Task: estimate the SOGGA result for Au$_{8}$Rh [I4/mmm] (-1.5% uniaxial strain along [001]).
Answer: average DOS within approximately ±0.2 eV of the Fermi level 0.525 states/eV per atom, strain energy per atom 0.411 meV per atom and uniaxial stress σ (positive in tension) -0.537 GPa

Q: What does r2SCAN give for Ba2GaSe [Cmcm] (+1.5% shear strain between [100] and [001])?
A: The average DOS within approximately ±0.2 eV of the Fermi level is 0.625 states/eV per atom, the strain energy per atom is 0.689 meV per atom and the shearing stress is 0.396 GPa.

Q: What does HLE17 give for NbS$_{2}$Se$_{2}$Te$_{2}$W$_{2}$ [P3m1]?
A: The average DOS within approximately ±0.2 eV of the Fermi level is 0.550 states/eV per atom.

Task: estimate the r2SCAN result for In$_{3}$Sc$_{5}$ [P4/mmm].
Answer: average DOS within approximately ±0.2 eV of the Fermi level 1.004 states/eV per atom